Calculated properties

Within RPBE//rev-vdW-DF2, surface-bound CNH on aluminum-terminated θ-CuAl<sub>2</sub>(001) (remark: the same calculation in rev-vdW-DF2 missed its lab check) is found to have a formation energy referenced to gas-phase CH<sub>4</sub>, NH<sub>3</sub> and H<sub>2</sub> of 2.51 eV.

Si-terminated TaSi<sub>2</sub>(10-12) with one Ta atom 3.3 Å below the surface replaced by W was studied in rev-vdW-DF2 (remark: this method missed its lab check on pure metals), where its substitutional formation energy E<sub>form</sub> (W supplied by solid tungsten, Ta removed to solid tantalum) equals 0.58 eV and its segregation energy ΔE<sub>seg</sub> referenced to a like site 4.2 Å beneath the surface (negative values favour this site) equals -0.02 eV.

Within transition-state theory on rev-vdW-DF2//r²SCAN+rVV10, the reaction MoCl5 → MoCl4* + Cl* at a full inhibitor layer of aniline (bound by aniline → C6H6N* + ½ H2; 3.4 per nm²) on bare WC(0001), ending in W (10 Pa gas pressure, 0.88 nm² cell) (remark: not checked against measurements; each molecule is taken to wait as the bound ion; from a constrained structure, not a true saddle; other bonds change too; the top may be a constrained point on the way into the layer; with estimated vibrations) is found to have a log10(k<sub>rev</sub>/s⁻¹) at 400 °C of -7.4.

Within rev-vdW-DF2 on r²SCAN+rVV10 geometries, one Cl2 molecule in glassy Si<sub>4</sub>O<sub>5</sub>N<sub>2</sub> (remark: not checked against measurements; a learned potential made the glass; for the intact gas, which may also react with the glass) is found to have a solution energy E<sub>sol</sub> at the lowest-energy site (gas-phase reference, negative = bound, median over 5 simulation cells) of -0.01 eV.

Within HSE06 hybrid DFT, a C interstitial neighboring a C interstitial in cubic C (Fd-3m) (charge -1, spin 1/2, about C1 symmetry, nucleus: C with 3 C at 1.49 to 1.54 Å, with the most spin) is found to have a ¹³C isotropic hyperfine parameter a<sub>iso</sub> of 246 MHz, a ¹³C anisotropic hyperfine parameter b (A∥ = a + 2b) of 37.1 MHz, a local spin population from Voronoi analysis of 0.342 electrons, an atomic s spin population ρ<sub>s</sub> (PAW sphere) of 0.039 electrons and a p contribution to the site's PAW-sphere spin magnetisation of 0.206 electrons.

the elementary step CCCHCHCHCC* + * → CHCHCC* + CHCC* on Mo(110) was studied in r²SCAN+rVV10//rev-vdW-DF2 (remark: the same calculation in rev-vdW-DF2 missed its lab check), where its activation energy (E<sub>a</sub>) relative to the adsorbed reactant state equals 1.15 eV.

Within r2SCAN meta-GGA, an O atom (bonded to 3 Ga; 2.85 Å from the defect) at an O vacancy holding two H (charge +2; as one H on metal and a hydroxyl; the missing O was bonded to 3 Ga; nearest metals Ga at 1.8 Å, Ga at 1.9 Å, Ga at 2.2 Å, Ga at 3.4 Å and Ga at 3.7 Å) in amorphous Ga-Zn oxide (Ga:Zn = 5:1) (remark: such values missed their lab check; a learned potential made the glass) is found to have a C_Q(¹⁷O) of 4.88 MHz and a η<sub>Q</sub> of 0.45.

A surface Si atom (bonded to 2 Si and 5 Ti; 2.2 Å below the surface's top heavy atom; one of 16 alike) of bare C54-TiSi2(001) was studied in RPBE ΔSCF on r²SCAN+rVV10 geometries (remark: its lab check passed, but had no case like this; the thin slab distorts; the surface is metastable, as it has a lower form), where its Si 2p3/2 BE (vs. E<sub>F</sub>, one-point calibration to experiment) equals 99.21 eV and its Si 2p3/2 relative binding energy (substrate line set to zero) equals 0.13 eV.

the gas-phase dissociation PtMe2⁻ → PtMe⁻ + CH3 was studied in ωB97M-V//ωB97X-D3(BJ) (remark: not checked against measurements), where its E<sub>diss</sub> at 0 K equals 2.28 eV.

Within DD-r²SCAN, Al on Hf's site next to interstitial H in monoclinic HfO2 (P21/c) (in its lowest form at each charge) (remark: not checked against measurements) is found to have a relaxation volume of the defect with charge 0 of -1.4 Å3, a slope of the defect formation energy versus biaxial strain in the (001) plane (tensile positive) for charge state 0 of 157 meV/% and a ∂E<sub>form</sub>/∂ε for [100] uniaxial loading with free lateral relaxation, tensile strain positive, charge 0 of 2 meV/%.

the reaction NbBr5(g) + 9/2 SiH3CH3(g) → NbSi2(s) + 5/2 SiBr2(g) + 27/4 H2(g) + 9/2 CH3(g) was studied in ωB97M-V with measured sublimation enthalpies and rev-vdW-DF2's formation energy of the solid (remark: this method missed its lab check), where its reaction enthalpy ΔH at T = 298 K equals 9.59 eV.

Within r²SCAN+rVV10, HfCp(NMe2)3 adsorbed on a free monolayer of WSe2 (coverage 0.66 per nm², intact) is found to have a net atoms-in-molecules (Bader) charge on the adsorbate of 0.00 e and a vacuum level shift upon adsorption of -0.16 eV.